First-principles data

When SiGe (P-6m2, #187) is calculated with HSE06, the calculated electronic band gap is 0.9 eV. In experiments on Si0.5Ge0.5 (alloy, amorphous), the optical gap is 1.45 eV (film, hydrogenated a-Si,Ge:H, about 50 at.% Ge, glow discharge, Tauc plot).

When Ti6MoWCo4 (I4/mmm) is calculated with SevenNet-0 (machine-learned potential), the compression modulus is 172 GPa.